Computed values

the addition MoOCl4(g) + HCOOH(g) → Mo(HCOO)(OH)Cl4(g) was studied in transition-state theory with Eckart tunneling on PBE0-D3(BJ)//ωB97X-D3(BJ) (remark: not checked against measurements; may be far slower at low pressure), where its log10 of the bimolecular rate constant in cm³/(molecule·s) at 100 °C (high-pressure limit) equals -27.9, its log10 of the bimolecular rate constant in cm³/(molecule·s) at 200 °C (high-pressure limit) equals -25.0, its log10 of the bimolecular rate constant in cm³/(molecule·s) at 300 °C (high-pressure limit) equals -23.1 and its log10 of the bimolecular rate constant in cm³/(molecule·s) at 400 °C (high-pressure limit) equals -21.8.
interstitial carbon near the 4H-SiC(0001)/Al2O3 interface (1.7 Å into the amorphous Al2O3 from interface 2, the C face, (000-1), of 4H-SiC against Al2O3, bonded to 1 Al + 2 O at charge 0, bonded to 2 Al + 1 O at charge -4) was studied in DFT-r2SCAN (remark: one site in one model; a metastable level in HSE06; the glass itself may hold the carrier; includes a wider rearrangement of the stack; involves a charge that breaks a bond of the interface's own; the defect moves or rebonds away from this site; not converged with the cell's size; the same calculation in HSE06 missed its lab check), where its (-2/-3) charge transition level above the VBM of 4H-SiC equals 2.37 eV and its (-3/-4) charge transition level above the VBM of 4H-SiC equals 2.21 eV.
An In atom (bonded to 5 O; 3.96 Å from the defect) at an O vacancy (charge 0; the missing O was bonded to 2 In and 2 Ga; nearest metals In at 1.9 Å, Ga at 2.1 Å, Ga at 2.2 Å, In at 2.4 Å and Zn at 2.9 Å) in amorphous mixed oxide of indium, gallium and zinc in the atomic proportions 2:1:2 was studied in HSE06 on r2SCAN geometries (remark: such values missed their lab check, which had only other elements; a learned potential made the glass; it may ionize in a larger cell), where its ¹¹⁵In quadrupolar coupling constant C_Q equals 191 MHz.
the aqueous cleavage of the Al-O bond of AlCl2(H2O)-OAl(OH)2(H2O) (a cluster model of Al2O3) by HCl (3 further explicit waters, etchant at 1 mol/L, its parts already together, a path on which the metal first binds the new group) was studied in r2SCAN-D4/SMD//B3LYP-D4 (remark: this method missed its lab check; the change with temperature is unreliable; the metal has fewer neighbors than in many solids, so may react far more easily than its film; the metal may hold too few waters; ωB97M-V's barriers on metals are below measured ones; forms with a further bridge, which can be much lower, were left out), where its log₁₀(k_TST/s⁻¹) per bond (80 °C, [preassociated etchant] = 1 M) equals 3.0.
the reactant complex of the gas-phase oxygen transfer Ru(CH3)Cp(CO) + N2O → RuO(CH3)Cp(CO) + N2 (singlet) was studied in ωB97M-V//ωB97X-D3(BJ) (remark: not checked against measurements), where its 298 K enthalpy referenced to the isolated reactants equals -29.4 kJ/mol.
Within ωB97M-V//ωB97X-D3(BJ), the gas-phase dissociation Fe(CO)3(py)⁺ → Fe(CO)2(py)⁺ + CO (py: pyridine) (remark: not checked against measurements; far from the other functionals; a ground state's spin is unsure) is found to have a reaction energy for dissociation at 0 K of 0.91 eV.
P on N's site beside a vacancy of N in free-standing monolayer h-BN was studied in DFT-HSE06 (remark: such sites, shapes and spins missed their lab check), where its overall spin moment when the charge is +1 equals 0.0 μ_B, its shortest P–B interatomic distance at charge +1 equals 1.86 Å, its Bader net charge on phosphorus in charge state +1 equals -0.50 e, its overall spin moment when the charge is 0 equals 1 μ_B, its shortest P–B interatomic distance at charge 0 equals 1.86 Å and its Bader net charge on phosphorus in charge state 0 equals -0.58 e.
Within DFT-r2SCAN, an O atom (bonded to 4 Zn; 3.69 Å from the defect) at interstitial H (charge -1; as a hydroxyl; nearest metals In at 2.6 Å, Zn at 2.6 Å, In at 2.6 Å, In at 2.9 Å and Zn at 2.9 Å) in amorphous In-Zn-O with In:Zn = 1:1 (remark: not checked against measurements; a learned potential made the glass; metals trap two of the electrons, and in HSE06 such forms are almost never as stable as charge +1; includes a lasting rearrangement of the glass; without the cell's charged background, about 0.2 eV higher per unit of positive charge; with the core hole its sign may differ) is found to have an O 1s binding energy shift in the initial-state approximation, relative to the O mean in the pristine film of -0.16 eV and an initial-state chemical shift of the O 1s XPS binding energy from the same atom's defect-free value of -0.17 eV.
Within transition-state theory on r2SCAN+rVV10 with PBEsol's prefactor, a lone Co adatom on stepped Ti(0001) at the B step (triangular microfacet) (remark: this method missed its lab check on barriers; the prefactor is assumed, and may be tenfold off) is found to have a step-down rate per path via exchange with a step-edge atom at 25 °C of 1.4e+09 s⁻¹, a step-down rate per path via exchange with a step-edge atom at 100 °C of 6.6e+09 s⁻¹, a step-down rate per path via exchange with a step-edge atom at 250 °C of 3.8e+10 s⁻¹ and a step-down rate per path via exchange with a step-edge atom at 400 °C of 1e+11 s⁻¹.
Mg on Al's site next to Zr on Al's site in alpha-Al2O3 (R-3c) (charge +1, spin 1/2, about C1 symmetry, nucleus: Zr with 6 O at 1.98 to 2.18 Å, part of the defect, 4.33 Å from the atom with the most spin) was studied in r2SCAN on HSE06 geometries (remark: the isotropic part lacks core polarization; in a test radical the isotropic part was over 25% off the all-electron value), where its axial hyperfine parameter b of ⁹¹Zr (defined by A∥ = a + 2b) equals -0.63 MHz.
Within harmonic transition-state theory on r2SCAN+rVV10//rev-vdW-DF2, the reaction CH3Cl* → CH3* + Cl* on Al-terminated Ni2Al3(10-11) (remark: the same calculation in rev-vdW-DF2 missed its lab check on barriers) is found to have a log10 k_fwd (s⁻¹) at 200 °C of 11.7, a log10 k_fwd (s⁻¹) at 300 °C of 12.0, a log10 k_fwd (s⁻¹) at 400 °C of 12.2, a log10 of the reverse rate coefficient in s⁻¹ per surface site at 300 °C, for unit coverages of the reacting species of -12.7 and a log10 of the probability of reaction per surface impingement from the gas at 300 °C of 0.0.
The C–vacancy complex (C(As)–V(Ga)) in zinc-blende GaAs (net spin 0 μB at charge 0 and 1 μB at charge -1, in a metastable form at charge -1) was studied in DD-r2SCAN + one-dimensional multiphonon theory with HSE06 coupling (remark: the same atoms are lower as another defect; the pair isn't bound at some charges; such values missed their lab check badly, and real capture can be far faster), where its direct multiphonon electron capture cross-section at 300 K, charge state 0 equals 2.1e-15 cm².